defect chalcopyrite HgGa₂S₄, +1.5% biaxial strain parallel to (001), zero out-of-plane strain | PBEsol (remark: without LO-TO splitting) | ω_max(Γ): 348 cm^-1
ordered Hg₀.₅Zn₀.₅Se₀.₅Te₀.₅ in R3m | MACE-MPA-0 (machine-learned potential) (remark: without LO-TO splitting) | ω_max(Γ): 119 cm^-1
Sn2GeSi in Pmm2 | PBE (remark: without LO-TO splitting) | ω_max(Γ): 329 cm^-1
PbGeSi₁₀ in Cm | MACE-MPA-0 (machine-learned potential) (remark: without LO-TO splitting) | ω_max(Γ): 440 cm^-1
B₂NP in Cmm2, at 3 GPa | PET-OMAD-S+D3(BJ) (machine-learned potential) (remark: without LO-TO splitting) | ω_max(Γ): 1238 cm^-1
Cu₂O in Pn-3m, (001) biaxial strain, ε = +2.4% | MACE-MPA-0 (machine-learned potential) (remark: without LO-TO splitting) | ω_max(Γ): 590 cm^-1 [experimental value: unstrained Cu2O (Pn-3m): highest zone-centre phonon 637 cm⁻¹ (Γ4- (Γ15-) mode)]
NaYAsBr in R3m, at 6 GPa | LDA (remark: without LO-TO splitting) | ω_max(Γ): 230 cm^-1
Ba₂ZrSnO₆ in P4/mmm, (001) biaxial strain, ε = -0.5% | rigid-ion Morse (force field) (remark: without LO-TO splitting) | ω_max(Γ): 876 cm^-1